| crystal | space group | theory | V/N [Å³/atom] |
|---|---|---|---|
| BaCaTi2O6 | Amm2 | r²SCAN | 12.7 |